DFT results

1. Au4 In3 Sb2 Sn3 in R3m, rhombohedral, +1% biaxial strain in the (0001) plane: optB88-vdW average DOS within approximately ±0.4 eV of the Fermi level 0.438 states/eV per atom
2. BaCaAl2Bi4 in Imma: PBEsol (remark: doubtful) average DOS within approximately ±0.4 eV of the Fermi level 0.428 states/eV per atom